First-principles data

[transition-state theory on rev-vdW-DF2//r²SCAN+rVV10] clean molybdenum (110) surface, reaction MoF6 → MoF4* + F* + F* (in which further bonds part too), in-plane cell area 1.12 nm², pressure of the gas 10 Pa (remark: this method missed its lab check on sticking probabilities; other bonds change too; with estimated vibrations): log10(r_net / s⁻¹) per site at 150 °C, competing reactions neglected = 4.2, log10(r_net / s⁻¹) per site at 250 °C, competing reactions neglected = 4.2, log10(r_net / s⁻¹) per site at 350 °C, competing reactions neglected = 4.2, log10(r_net / s⁻¹) per site at 450 °C, competing reactions neglected = 4.1
[transition-state theory on r²SCAN+rVV10] bare W(110), reaction PhSH → S* + C6H5* + H* (in which further bonds part too; PhSH = benzenethiol), 1.13 nm² cell, gas at 10 Pa (remark: this method missed its lab check on sticking probabilities; a lower path may exist; other bonds change too; with estimated vibrations): log10(r_net / s⁻¹) per site at 150 °C, competing reactions neglected = 4.4, log10(r_net / s⁻¹) per site at 250 °C, competing reactions neglected = 4.3, log10(r_net / s⁻¹) per site at 350 °C, competing reactions neglected = 4.3, log10(r_net / s⁻¹) per site at 450 °C, competing reactions neglected = 4.3
[transition-state theory on optB88-vdW//r²SCAN+rVV10] methylated a-SiO2 representing SiOCH, with surface densities of 2.8 nm⁻² for Si-CH3 and 1.4 nm⁻² for OH, reaction O-H* + Ta(NtBu)(NMe2)3 → O-Ta(NtBu)(NMe2)2* + HNMe2 (Ta(NtBu)(NMe2)3 = (tert-butylimido)tris(dimethylamido)tantalum) at a full inhibitor layer of (dimethylamino)trimethylsilane (bound by SiMe3(NMe2) + H* → SiC3H9* + C2H7N; 0.7 per nm²), in-plane cell area 1.45 nm², pressure of the gas 10 Pa (remark: not checked against measurements; one patch of a glass that a learned potential made; the slab may have a lower form; with estimated vibrations): log10(r_net / s⁻¹) per site at 150 °C, competing reactions neglected = 3.9, log10(r_net / s⁻¹) per site at 250 °C, competing reactions neglected = 2.9, log10(r_net / s⁻¹) per site at 350 °C, competing reactions neglected = 2.0
[transition-state theory on optB88-vdW//r²SCAN+rVV10] Si0.5Ge0.5(100)-(2×1), with one Cl on each dimer atom, reaction SiH2Cl2 → SiH2Cl* + Cl* (opening one of the surface's Si-Ge bonds), 1.22 nm² cell, gas at 10 Pa (remark: r2SCAN+rVV10 missed its lab check on sticking probabilities; a lower path may exist; one random arrangement of the alloy; the product can fall back, so it assumes a further step that takes 1 s; with estimated vibrations): log10(r_net / s⁻¹) per site at 150 °C, competing reactions neglected = -25.6, log10(r_net / s⁻¹) per site at 250 °C, competing reactions neglected = -23.2, log10(r_net / s⁻¹) per site at 350 °C, competing reactions neglected = -21.6, log10(r_net / s⁻¹) per site at 450 °C, competing reactions neglected = -20.4